According to LAK on r2SCAN geometries, an O atom (bonded to 1 In and 2 Ga; 3.12 Å from the defect) at an O vacancy (charge 0; the missing O was bonded to 1 In and 2 Ga; nearest metals Ga at 1.7 Å, In at 1.9 Å, Ga at 2.4 Å, In at 3.3 Å and Ga at 3.4 Å) in amorphous InGaZnO4 (cooled at 3 K/ps) (remark: such values missed their lab check; a learned potential made the glass) has a ¹⁷O quadrupolar coupling constant C_Q of 5.26 MHz.